{"formula": "B₂Fe₅Si", "sg": "I4/mcm", "case": "ε_[100] = +1.6%, uniaxial", "xc": "MACE-MPA-0 (machine-learned potential)", "strain energy Es [meV atom⁻¹]": 1.767, "uniaxial stress (tension positive) [GPa]": 3.663}
{"formula": "Al₃PtTi₂", "sg": "P6₃/mmc", "xc": "EAM (force field)", "remark": "doubtful: it relaxed to a cell whose proportions differ from the given one's by over 8%", "isotropic shear modulus μ (Hill approximation) [GPa]": 21.31, "Hill-averaged Young's modulus [GPa]": 59.64, "c11 [GPa]": 130.0, "c12 [GPa]": 78.87, "c13 [GPa]": 85.36, "c33 [GPa]": 132.4}